Calculations on a neutral Si vacancy (site 2 of 2) in Sn3Ge9Si2 in P1 (vs. pure elements, 28 atoms/cell) with rev-vdW-DF2 (remark: doubtful: it includes the strain energy of another functional's geometry) yield a formation energy of 0.88 eV.
Calculations on a neutral Au-on-Mg antisite in Mg2Au3Ag4 in C2/m (36-atom cell) with HSE06 yield a density of states within about 0.4 eV of the Fermi level of 0.237 states/eV per atom.
With r2SCAN, we obtain for Pb on the Si site in Ag2ZnSiO4 in Pc (1-in-4 replacement) a lattice constant a of 5.514 Å, a lattice constant b of 5.579 Å, a lattice constant c of 8.884 Å, a mean distance from the doped site to its 4 nearest neighbours of 2.076 Å and a change in volume per atom of 4.423 %.
With r2SCAN, we obtain for Cd2OSe(110) in I-42d (d_slab = 3.9 Å) an ionization energy of 6.10 eV.
Calculations on the (001) surface of Ir8Pd in I4/mmm (5.7 Å film) with r2SCAN yield a mean distance to the nearest neighbour of 2.654 Å, a distance between the film's outermost nuclei of 3.976 Å and a shortest distance between two atoms of 2.633 Å.
Calculations on a neutral Te-on-S antisite defect (site 2 of 2) in Hf3S2SeTe3 in Cm (27-atom simulation cell) with optB88-vdW yield a density of states within about 0.4 eV of the Fermi level of 0.178 states/eV per atom.
Calculations on AuPb3(100) in I-42m (d_slab = 9.0 Å) with PBEsol yield a theoretical band gap of 0.00 eV. Experimentally, bulk AuPb3 (tetragonal, I-42m) has a band gap of 0 eV (a metal, no gap).
Calculations on ordered Al0.25In0.75P in Cmce with r2SCAN yield a formation energy of -0.08 eV per atom.
With HSE06, we obtain for the (311) surface of CaF2 in Fm-3m (21.2 Å film) a mean distance to the nearest neighbour of 2.293 Å, a distance between the film's outermost nuclei of 20.48 Å and a shortest distance between two atoms of 2.107 Å.
With HSE06, we obtain for the (001) surface of SnO2 in Pnma (5.6 Å film) a surface energy of 0.86 J/m².
With r2SCAN, we obtain for the (110) surface of RhPtNiGa in F-43m (4.2 Å film) a magnetic moment of 0.47 μB per atom.
Calculations on a neutral Mg vacancy in MgLaZnIn2 in I-4m2 (vs. pure elements, 25 atoms/cell) with HSE06 (remark: doubtful: it includes the strain energy of another functional's geometry) yield a formation energy of 0.51 eV.